DFT results

When an H atom (neighbours Ga at 1.61 Å (which has 3 O), Zn at 1.83 Å (3 O); nearest O at 2.61 and 2.66 Å) at an O vacancy holding one H (charge +1; as H on metal; the missing O was bonded to 2 Ga and 2 Zn; nearest metals Zn at 1.7 Å, Ga at 1.7 Å, Ga at 2.3 Å, Zn at 2.6 Å and Zn at 3.6 Å) in amorphous InGaZnO4 is calculated with HSE06 on r2SCAN geometries (remark: such values missed their lab check, which had only other elements; a learned potential made the glass), the quadrupole coupling C_Q of ²H is 0.078 MHz and the field-gradient asymmetry η is 0.22.